{"compound": "one Al atom on defect-free freestanding single-layer 1H-WSe₂", "method": "rev-vdW-DF2 on r2SCAN+rVV10 geometries", "remark": "not checked against measurements", "E_b for penetration through the sheet, from the landing site [eV]": 2.56}
{"compound": "amorphous WO₃ surface (4.1 OH nm⁻²) representing the native oxide on W compared with the amorphous SiO₂ surface (4.1 OH nm⁻²)", "system": "initial uptake of bis(cyclopentadienyl)dihydridomolybdenum with no inhibitor, at 10 Pa precursor", "method": "transition-state theory on r2SCAN+rVV10 (no better than guessing on published processes)", "remark": "this method missed its lab check on sticking probabilities; first steps on ideal surfaces, not a film's selectivity; one patch of a glass that a learned potential made; the slab has a lower form; this approach missed its lab check on selectivity; uptake on SiO2 may be too high", "base-10 logarithm of the oxidized-W-to-SiO₂ uptake rate ratio at 350 °C": 2.0}
{"compound": "O-deficient orthorhombic Pca2_1 ZrO₂ with uncompensated vacancies on 3.12% of the O sites", "system": "0% biaxially strained (001) film, modeled with a cell of Zr₃₂O₆₂", "method": "r2SCAN+rVV10", "Z*(Zr), mean [e]": 5.29, "Z*(O), mean [e]": -2.73}
{"compound": "wz-Al₀.₈₃Sc₀.₁₇N with a cation-site Ga concentration of 16.7%", "system": "unstressed, disorder represented by a single Al₃₂Sc₈Ga₈N₄₈ quasirandom cell", "method": "LDA", "open-circuit longitudinal sound velocity along the c axis [km s⁻¹]": 9.09}
{"compound": "reaction Ir(MeCp)(chd)* → Ir(cyclo[C(CH2)CHCHCHCH])(chd)* + H* on Ir(211)", "system": "chd: 1,3-cyclohexadiene", "method": "harmonic transition-state theory on rev-vdW-DF2", "remark": "this method missed its lab check on barriers; a pose with a barely broken bond is lower", "log₁₀(k_−1/s⁻¹), reverse step, per site with θ = 1 for each reacting adsorbate, T = 300 °C": -8.1}
{"compound": "cubic Y₂O₃", "system": "Ruᵢ", "method": "DD-RSH-CAM", "remark": "a lower state may be missing; this method missed its lab check on levels", "zero-phonon line energy E_ZPL for capture of an electron by the defect with charge +3 [eV]": 4.47, "relaxation energy for electron capture in charge state +3 [eV]": 1.03, "average phonon energy ⟨ħω⟩ for electron trapping at a defect of charge +3 [meV]": 62, "Huang–Rhys factor (lower bound) for electron capture in the +3 charge state": 16.6, "classical NMP barrier (e⁻ capture, initial charge state +3) [eV]": 2.86, "peak emission energy E_em for electron capture at charge +3 (if radiative) [eV]": 3.44}
{"compound": "amorphous In-Ga-Zn oxide (In:Ga:Zn = 10:1:1)", "system": "O atom (bonded to 4 In; 3.41 Å from the defect) at an O vacancy holding one H (charge -1; as H on metal; the missing O was bonded to 3 In; nearest metals In at 2.1 Å, In at 2.2 Å, In at 2.3 Å, In at 2.6 Å and In at 3.6 Å)", "method": "r2SCAN", "remark": "such values missed their lab check; a learned potential made the glass; it may ionize in a larger cell; metals trap two of the electrons, and in HSE06 such forms are almost never as stable as charge +1", "C_Q (e²qQ/h) of ¹⁷O [MHz]": 3.16, "quadrupolar asymmetry": 0.17}
{"compound": "Mo", "space_group": "No. 229", "system": "uniaxial strain ⊥ (111), zero transverse strain", "method": "r2SCAN", "lowest vibrational frequency of a small supercell strained 12% in tension (rigid translations removed, imaginary shown as negative) [THz]": 1.87}
{"compound": "Si0.5Ge0.5(100)-(2×1), with one H on each dimer atom", "system": "O atom (bonded to 2 O) of intact adsorbed O3, coverage 0.82 per nm²", "method": "HSE06 ΔSCF on r2SCAN+rVV10 geometries", "remark": "not checked against measurements; one random arrangement of the alloy; at best metastable, as a reacted form is lower; a bond of the surface opens; less sure, as electrons probably drifted into a level that the hole pulls down", "core-level O 1s binding-energy shift (relative to O bonded to 2 O in gaseous O3) [eV]": -8.91}
{"compound": "H₂O on β-Si₃N₄(0001) with 6.0 Si-H and 6.0 NH per nm²", "system": "molecular adsorption, coverage 0.67 nm⁻²", "method": "RPBE-D3//r2SCAN+rVV10", "remark": "not checked against measurements", "adsorption energy, negative when adsorption is favourable [eV]": -0.35}
{"compound": "wurtzite GaN with 25% Sr and 25% Hf on the cation sublattice", "system": "unstressed, disorder represented by a single Ga₂₄Sr₁₂Hf₁₂N₄₈ quasirandom cell", "method": "r2SCAN+rVV10", "remark": "this method missed its lab check", "optical dielectric constant normal to the c-axis": 6.00, "extraordinary component of the high-frequency dielectric tensor, E ∥ c": 6.06}
{"compound": "gas-phase reaction Al(N(CH3)2)2(dmap) → Al(CH3N(CH3)CH2CH(CH2)O)(N(CH3)2) + HN(CH3)2", "system": "dmap: 1-dimethylamino-2-propoxide", "method": "rev-vdW-DF2//PBE0-D3(BJ)", "remark": "the same calculation in ωB97M-V missed its lab check on main-group barriers", "enthalpy of activation at 298 K for a single step [kJ/mol]": 198.9}
{"compound": "diamond (C)", "system": "Hg_C, overall spin moment 3 μB when the defect charge is +1, 2 μB when it is 0", "method": "HSE06", "remark": "the spin is unsure; such values missed their lab check", "luminescence band width at 0 K for capture of an electron by the defect with charge +1 [eV]": 0.17, "emission FWHM at 0 K for hole capture in charge state 0 [eV]": 0.18}
{"compound": "cyclic surface species [CH(SiI)CHCHCHCH] on the Si termination of CoSi₂(111)", "method": "rev-vdW-DF2", "remark": "this method missed its lab check", "E_f (vs. HI(g), SiH₄(g), CH₄(g), H₂(g)) [eV]": 3.88}
{"compound": "InGaZnO₄", "space_group": "No. 10", "system": "(Sn_Ga + Oᵢ) complex, Ga and Zn ordered in rows, charge 0, spin 1/2, about C1 symmetry, nucleus: In with 7 O at 2.17 to 2.38 Å, 2.38 Å from the atom with the most spin", "method": "PBEsol on HSE06 geometries", "remark": "this charge is never the stable one; the isotropic part lacks core polarization", "isotropic part of the ¹¹⁵In hyperfine interaction [MHz]": -60.6, "axial component of the ¹¹⁵In hyperfine tensor, (A∥ − a_iso)/2 [MHz]": -1.28}
{"compound": "OH adsorbed on the bare (111) facet of Cu", "system": "molecular adsorption, coverage 1.14 nm⁻²", "method": "RPBE", "remark": "the same calculation in r2SCAN+rVV10 missed its lab check", "adsorption energy, negative when adsorption is favourable [eV]": -2.63}